## orthorhombic Pt2Ge3(100)/tetragonal ZrO2(101) interface
r2SCAN+rVV10 results
remark: this method failed a lab check: work of separation
work of separation (WoS): 1.12 J/m2

## I41/a CaZnF4(112) on C2/c SrSiO3(10-1)
r2SCAN+rVV10 results
work of separation (WoS): 1.03 J/m2
d_min (film–substrate): 1.90 Å
interface dipole potential: -0.114 eV

## tetragonal V8N(100)/cubic GaSb(100) interface, lattice match 2
r2SCAN+rVV10 with HSE06 band edges results
remark: this method failed a lab check: a barrier's change between two metals on one substrate
Schottky barrier Φ_n: 0.340 eV
Schottky barrier Φ_p: 0.275 eV

## monoclinic Y2Si2O7(010)/cubic HfO2(111) interface
r2SCAN+rVV10 results
work of separation (WoS): 1.04 J/m2
d_min (film–substrate): 2.10 Å
interface dipole potential: -1.13 eV

## rock-salt NaH(100)/orthorhombic antiperovskite Ba3GeO(010) interface
r2SCAN+rVV10 results
work of separation (WoS): 0.442 J/m2
d_min (film–substrate): 2.34 Å
interface dipole potential: 0.162 eV

## Pm-3m YB6(110) on P42/mnm GeO2(110)
r2SCAN+rVV10 with HSE06 band edges results
remark: this method failed a lab check: a barrier's change between two metals on one substrate
Schottky barrier Φ_n: -0.156 eV
Schottky barrier Φ_p: 3.91 eV

## orthorhombic Cu1 La1 O3 (space group Pbcm)
r2SCAN+U results
magnetic moment per atom: 0.0 μ_B/atom

## Fm-3m Ir(111) on Fm-3m ZrO2(111)
r2SCAN+rVV10 with HSE06 band edges results
remark: this method failed a lab check: a barrier's change between two metals on one substrate
Schottky barrier Φ_n: 2.17 eV
Schottky barrier Φ_p: 2.83 eV

## film of cubic LiCl(100) on rhombohedral KPrO2(10-14)
r2SCAN+rVV10 with HSE06 band edges results
remark: 4f levels left out
VBO (film relative to the substrate): -0.917 eV
CBO (film relative to the substrate): 1.95 eV

## hexagonal ZnO(11-20)/cubic CaO(100) interface, lattice match 2
r2SCAN+rVV10 results
work of separation (WoS): 0.957 J/m2
d_min (film–substrate): 2.00 Å
interface dipole potential: 1.41 eV

## film of cubic CuI(110) on monoclinic ScTaO4(110)
r2SCAN+rVV10 with HSE06 band edges results
VBO (film relative to the substrate): 3.11 eV
CBO (film relative to the substrate): -0.128 eV

## Tl2Cd5Te3F6 (space group I-4m2)
r2SCAN+rVV10 results
density ρ: 6.53 g/cm³
formation energy ΔE_cp relative to the most competing phases: 41 meV/atom
cohesion energy: 3.06 eV per atom